Calculated properties

Sc$_4$Pt$_4$BiSb$_3$ (P$\bar{4}$3m, no. 215) | r²SCANh (remark: doubtful: it includes the strain energy of another functional's geometry) | energy relative to the composition-weighted average of ScPtSb and ScPtBi in their F$\bar{4}$3m forms 1.488 meV per atom